Calculated properties

[PBEsol] MgCdSn₂O₆ [R3]: enthalpy of formation = -1.8 eV atom⁻¹
[MS2] TaMoSe₃Te [P3m1] (remark: doubtful: it includes the strain energy of another functional's geometry): enthalpy of formation = -0.6 eV atom⁻¹
[PBEsol] ScAlN₂ [P4/mmm]: enthalpy of formation = -1.5 eV atom⁻¹
[PBE] ScGaO3 [R3c] (remark: doubtful: it includes the strain energy of another functional's geometry): enthalpy of formation = -2.6 eV atom⁻¹
[LDA] HfGe₃O₈ [P2/m] (remark: doubtful: it includes the strain energy of another functional's geometry): enthalpy of formation = -2.5 eV atom⁻¹
[rev-vdW-DF2] TaSnS₂Se₂ [Pm], 2D sheet, thickness 1 layer: enthalpy of formation = -0.6 eV atom⁻¹
[PBEsol+D3(BJ)] Mg₃SbAs [Cmme]: enthalpy of formation = -0.3 eV atom⁻¹
[LAK] Si₆GeC₂Sn₃ [Cm] (remark: doubtful: it includes the strain energy of another functional's geometry): enthalpy of formation = 0.5 eV atom⁻¹
[rev-vdW-DF2] TaWS4 [Pm]: enthalpy of formation = -1.1 eV atom⁻¹
[PBE] Sc₄AlGaN₆ [Cmmm] (remark: doubtful: it includes the strain energy of another functional's geometry): enthalpy of formation = -1.4 eV atom⁻¹
[MS2] Si7Ge [R3] (remark: doubtful: it includes the strain energy of another functional's geometry): enthalpy of formation = 0.2 eV atom⁻¹
[PBEsol] LiC₆ [P6/mmm] (remark: doubtful: it includes the strain energy of another functional's geometry): enthalpy of formation = 0.0 eV atom⁻¹
[PET-MAD-S 1.6 (machine-learned potential)] HfZrSe₂Te₂ [Pm] (remark: doubtful: it includes the strain energy of another functional's geometry): enthalpy of formation = -1.3 eV atom⁻¹
[MACE-MPA-0 (machine-learned potential)] Na₃CuO₂ [R-3c]: enthalpy of formation = -1.2 eV atom⁻¹
[PBEsol] B2 PtAl [Pm-3m]: enthalpy of formation = -0.9 eV atom⁻¹ [experiment: PtAl (P213): formation enthalpy = -47.95 kcal/mol (298 K)]
[PBEsol] TiVGe₂Si₂ [F222] (remark: doubtful: it includes the strain energy of another functional's geometry): enthalpy of formation = -0.5 eV atom⁻¹
[PET-OMat-S (machine-learned potential)] Fe₂PtPd [Pmmm]: enthalpy of formation = -0.2 eV atom⁻¹
[r2SCAN] La₂B₃C [Amm2]: enthalpy of formation = 0.2 eV atom⁻¹
[PBE+D3(BJ)] gamma-GaSe [R3m]: enthalpy of formation = -0.6 eV atom⁻¹ [experiment: GaSe (phase not stated): formation enthalpy = -158.99 kJ/mol (298 K)]
[PBEsol] Si₃GeO₈ [C2/m]: enthalpy of formation = -2.5 eV atom⁻¹
[r2SCAN] K₂AuBi [Cmcm] (remark: doubtful: it includes the strain energy of another functional's geometry): enthalpy of formation = -0.5 eV atom⁻¹
[MACE-MPA-0 (machine-learned potential)] Ba₃EuO₄ [Pm-3m]: enthalpy of formation = -2.6 eV atom⁻¹
[PBEsol] Pt₄Se₃S₅, 2D sheet: enthalpy of formation = -0.4 eV atom⁻¹
[PET-OMat-S+D3(BJ) (machine-learned potential)] ScInAl₄N₆ [Cm]: enthalpy of formation = -1.3 eV atom⁻¹